First-principles data

- Sr₄Al₅Si [Amm2, No. 38]: SevenNet-0 (machine-learned potential) heat of formation -0.27 eV/atom